At the r2SCAN level, As1 Ge1 Mg1 P1 (R3m, #160) shows a formation energy of -0.30 eV/atom. At the r2SCAN+rVV10 level, Ir1 Mo2 Ni1 (Pmmm, #47) shows a volume of 13.9 Å³/atom. At the r2SCAN+SOC level, Zr2AlC (R3m) shows a volume of 17.4 Å³/atom. At the LDA level, As1 Bi1 Fe4 (Imma, #74) shows a density of states within about 0.4 eV of the Fermi level of 0.711 states/eV per atom, a spin polarisation near the Fermi level of -32.96 % and a largest spin moment on one atom of 2.874 μB. At the Stillinger-Weber (force field) level, Se1 Te4 Zn5 (R3m, #160) (remark: without LO-TO splitting) shows a highest zone-center phonon frequency of 305 cm-1. At the vdW-DF2 level, CaF2-type nickel disilicide (under uniaxial strain of +2% in the [110] direction) (remark: without LO-TO splitting) shows a highest zone-center phonon frequency of 272 cm-1. At the HSE06 level, Al1 Ga1 Sb2 (P2/m, #10) shows a theoretical smallest direct gap of 0.536 eV. According to PET-OMat-S (machine-learned potential), magnesium boronitride (Mg3BN3) (P4/mmm, #123) (ε_biax = +1.5% in the (001) plane) has an energy relative to the unstrained cell of 3.600 meV/atom and a mean in-plane stress, positive in tension of 3.421 GPa. At the AM05 level, Co5 Mg1 (P-62m, #189) shows a formation energy of 0.15 eV/atom. According to WC, Br3 I2 Tl5 (C2/m, #12) (remark: doubtful: it includes the strain energy of another functional's geometry) has a formation energy of -0.78 eV/atom. According to r2SCAN, Ca2Al7GaO14 (P1) has a mean distance from Al to its 4 nearest neighbours of 1.764 Å. At the HSE06 level, Hg1 Pb2 S5 Sn2 (Cm, #8) (ε_biax = -0.75% in the (010) plane) shows a lowest optical phonon at the zone centre (negative if imaginary) of 24.42 cm⁻¹. According to PET-OMat-S (machine-learned potential), Cd2 Pb4 S3 Se3 (C2/m, #12) (under uniaxial strain of +1.5% in the [010] direction) has an energy relative to the unstrained cell of 1.084 meV/atom and a uniaxial stress, positive in tension of 0.885 GPa. According to r2SCAN, As1 Au1 K1 Rb1 (P21/m, #11) has a lowest optical phonon at the zone centre (negative if imaginary) of 43.28 cm⁻¹. At the BEEF-vdW level, RbKAuP (P21/m) (remark: without LO-TO splitting) shows a highest zone-center phonon frequency of 280 cm-1. According to MACE-MPA-0 (machine-learned potential), Na3N (Pm-3m) (remark: without LO-TO splitting) has a highest zone-center phonon frequency of 373 cm-1. At the PET-OMAD-S (machine-learned potential) level, Ag3 Al2 Ca1 (Cmmm, #65) shows a volume of 19.0 Å³/atom. At the PBEsol level, Ge1 Ir2 Si3 (Pm, #6) shows a longitudinal speed of sound in a polycrystal of 5.439 km/s, a transverse speed of sound in a polycrystal of 2.898 km/s and an elastic Debye temperature of 384.6 K. According to r2SCAN, Ca1 Mg3 Te4 (P-43m, #215) has a mean lattice thermal conductivity at 300 K of 4.706 W/(m K) and a mean lattice thermal conductivity at 300 K with a single isotope of each element of 4.832 W/(m K). At the r2SCAN level, Al1 Zn1 Zr1 (I4mm, #107) shows a formation energy of -0.31 eV/atom. At the r2SCAN level, Hg1 Mg2 Se5 Zn2 (I-4m2, #119) (at 0.5 GPa) shows a volume of 25.2 Å³/atom. At the PET-OMAD-S (machine-learned potential) level, Ag1 Ga2 V1 (P4/mmm, #123) shows a volume of 14.8 Å³/atom. According to r2SCAN, Ca4GeS5 (I4) (remark: doubtful) has a mean electron effective mass of 0.46 m_e. At the MACE-MPA-0 (machine-learned potential) level, CdInGaSe2Te2 (C2) (at 4 GPa) shows a volume of 29.1 Å³/atom.